DFT results

Within ωB97M-V/C-PCM//B3LYP-D4 with no outer waters, [Cr(H2O)6]³⁺ + NO3⁻ ⇌ [Cr(NO3)(H2O)5]²⁺ + H2O in water (ligand, in any protonation state: nitrate) (remark: the same calculation in ωB97M-V/SMD missed its lab check) is found to have a log K for binding at 25 °C of 8.7.

Within r²SCAN, an O atom (bonded to 2 In and 1 Ga; 3.53 Å from the defect) at interstitial H (charge +1; as a hydroxyl; nearest metals Ga at 2.5 Å, Ga at 2.5 Å, In at 2.6 Å, Ga at 2.7 Å and In at 3.1 Å) in a-In–Ga–Zn–O with cation ratio In:Ga:Zn = 2:2:1 (remark: such values missed their lab check; a learned potential made the glass; the sign means little, as η is near 1) is found to have a C_Q (e²qQ/h) of ¹⁷O of -4.30 MHz and an EFG asymmetry parameter η of 0.99.

Interstitial C paired with Ru substituting for Cu in cubic Cu (copper) (Fm-3m) (108 atoms in the defect-free supercell) was studied in RPBE on rescaled r²SCAN geometries (remark: not checked against measurements; only an order of magnitude, with no vibrational entropy), where its equilibrium log₁₀[c_pair/(c_1 c_2)] in dilute solution at 100 °C (c_1 and c_2 for unpaired atoms, all concentrations per host atom) equals 15.1 and its equilibrium log₁₀[c_pair/(c_1 c_2)] in dilute solution at 400 °C (c_1 and c_2 for unpaired atoms, all concentrations per host atom) equals 8.7.

SiH2(NMe2)2 adsorbed on bare monoclinic HfO2(-111) (intact molecule, surface coverage 0.76 nm^-2) was studied in r²SCAN+rVV10, where its E_def(surface) equals 1.37 eV, its deformation energy of the adsorbate equals 3.23 eV, its interaction energy of the strained adsorbate and surface in the distortion/interaction analysis equals -6.97 eV and its nonlocal vdW term of the adsorption energy equals -0.79 eV.

one Ni-for-Al substitution 5.3 Å deep in Al3Ta(110) with Al termination was studied in BEEF-vdW on rescaled rev-vdW-DF2 geometries (remark: the same calculation in rev-vdW-DF2 missed its lab check on pure metals), where its formation energy of substitutional Ni with respect to elemental solid Al and ferromagnetic bulk Ni equals 0.21 eV.

amorphous indium gallium zinc oxide (In:Ga:Zn = 1:1:4 in atomic ratio) with interstitial hydrogen (charge -1, as a hydroxyl whose O is bonded to Zn at 2.20 Å, In at 2.22 Å, Zn at 2.30 Å, In at 2.53 Å, with the next O 1.81 Å from H) was studied in r²SCAN (remark: a learned potential made the glass; this method's wavenumbers just missed their lab check), where its harmonic wavenumber of the O–H stretching mode equals 3375 cm-1, its d(O–H) equals 0.984 Å and its H Bader charge equals 0.59 e.

Within LDA, an NbOI2-type monolayer of NbOBr2 (at -4% biaxial strain, in a form with no polar shift, on the polar form's lattice) (remark: not checked against measurements; it has no polar well) is found to have a ΔE relative to the polar phase of 0.0 meV per 8-atom cell.

Within PBEsol, Hf0.5Zr0.5O2 with the monoclinic P21/c structure, Sr acceptors on 6.25% of the cation sublattice, O-site vacancies (3.12%) providing charge compensation (no applied stress, one SQS realization with cell contents Hf15Zr15Sr2O62) (remark: not checked against measurements) is found to have an average ion-clamped dielectric constant ε_∞ of 5.01.

Within r²SCAN-D4//ωB97X-D3(BJ), the gas-phase reaction Mo(MeCp)(CO)2(NO) + Si(OH)(NH2)3 → Mo(OSi(NH2)3)(CO)2(NO) + MeCpH (second reactant: a molecular model of a silanol on nitride; surface modeled: silicon nitride; MeCpH: 1-methylcyclopentadiene) (remark: not checked against measurements; the saddle lies below the separated products; another of the model's groups binds in the highest saddle, which may lie too low; part of the path wasn't followed, so the barrier may be higher) is found to have an enthalpy barrier at 298 K with respect to the free reactants on the singlet potential energy surface of 39.8 kJ mol⁻¹.

Anti-site disordering in tetragonal Al3Ti (titanium trialuminide) (I4/mmm) (Al3Ti-type structure, Bragg-Williams order parameter 0.00, 1 for perfect order and 0 for a random alloy, static atoms, direction-averaged) was studied in r²SCAN + Kubo-Greenwood on PBEsol geometries (remark: not checked against measurements; a cell changed shape, which a film might not allow), where its residual (zero-temperature) resistivity equals 115 uOhm cm.

Within transition-state theory on rev-vdW-DF2//r²SCAN+rVV10, the reaction O-H* + SiH3(nBu) → O-SiH2(nBu)* + H2 (SiH3(nBu) = butylsilane) on a-SiO2 (4.1 OH/nm²) (10 Pa gas pressure, 1.45 nm² cell) (remark: this method missed its lab check on sticking probabilities; one patch of a glass that a learned potential made; the slab has a lower form) is found to have an Arrhenius activation energy for reaction from the adsorbed state (250 °C) of 1.33 eV, a log10 of the rate constant from the adsorbed state in s⁻¹ at 250 °C of -1.6, a log k_b (base 10, backward reaction, s⁻¹) at 250 °C of -11.7 and a log10 of the fraction of impinging molecules that react at 250 °C of -13.5.

Within HSE06 on r²SCAN geometries, an H on metal at an O vacancy holding two H (charge 0) in low-density amorphous structure of InGaZnO4 at 5.53 grams per cubic centimetre (remark: such values missed their lab check, which had only other elements; a learned potential made the glass; some sites aren't minima in HSE06; some sites include a lasting rearrangement of the glass) is found to have a size of the quadrupole coupling C_Q of ²H (mean over the 3 sites where it's bonded to 1 In and 1 Ga) of 0.070 MHz and a size of the quadrupole coupling C_Q of ²H (mean over the 4 sites where it's bonded to 1 In and 1 Zn) of 0.069 MHz.

An In atom (neighbours O at 2.03, 2.05, 2.10 and 2.10 Å; nearest metal Zn at 3.08 Å; 2.24 Å from the defect) at an O vacancy (charge +1; the missing O was bonded to 3 In; nearest metals In at 2.1 Å, In at 2.2 Å, In at 2.3 Å, Ga at 3.0 Å and Ga at 3.4 Å) in amorphous In-Ga-Zn oxide (In:Ga:Zn = 3:2:1) was studied in r²SCAN (remark: a learned potential made the glass; it may ionize in a larger cell; this form is never the stable one in HSE06), where its s-orbital spin population in the atom's PAW sphere equals 0.010 electrons, its p component of the local spin magnetization in the PAW sphere equals 0.007 electrons and its atomic d spin population ρ_d within the PAW radius equals 0.005 electrons.

Interstitial In diffusion in wurtzite zinc(II) oxide (P6_3mc) (path: the lowest for long-range travel within one plane, charge +3) was studied in r²SCAN (remark: depends on the cell's size; not checked against measurements), where its diffusion barrier at -1.5% volume change under isotropic (hydrostatic) strain equals 1.376 eV, its diffusion barrier at +1.5% volume change under isotropic (hydrostatic) strain equals 1.380 eV, its hopping barrier for (001) biaxial strain of -2% equals 1.286 eV, its hopping barrier for (001) biaxial strain of +2% equals 1.457 eV, its migration energy at -1% strain under uniaxial stress along [100], most favorable orientation equals 1.364 eV and its migration energy at +1% strain under uniaxial stress along [100], most favorable orientation equals 1.378 eV.

The etch step (*Si)GeHCl2 → *SiH + GeCl2(g) (GeCl2 leaving) on Si(111) with a monolayer of H (one on each outermost Si atom) (cell area 1.15 nm²) was studied in transition-state theory on HSE06-D3(BJ)//r²SCAN+rVV10 (remark: r2SCAN+rVV10 missed its lab check on barriers), where its base-10 logarithm of the rate constant k (s⁻¹) for crossing the activation barrier at 25 °C equals -14.9, its base-10 logarithm of the rate constant k (s⁻¹) for crossing the activation barrier at 250 °C equals -3.0 and its base-10 logarithm of the rate constant k (s⁻¹) for crossing the activation barrier at 600 °C equals 3.3.

dissociative electron attachment to gas-phase GaH2(NH3) yielding H⁻ and GaH(NH3) was studied in r²SCAN-D4//ωB97X-D3(BJ) (remark: not checked against measurements), where its thermodynamic threshold (T = 0 K) equals 1.46 eV.